a-SiO2 with a surface OH coverage of 4.1 per nm², RuO4 adsorbed on a full inhibitor layer of 1,3-dimethylimidazol-2-ylidene (bound by IMe + H* → C5H9N2*; 0.7 per nm²), 1.45 nm² cell by HSE06-D3(BJ)//r2SCAN+rVV10 (remark: not checked against measurements; one patch of a glass that a learned potential made; the slab has a lower form) → E_ads of the molecule (negative = bound) -0.62 eV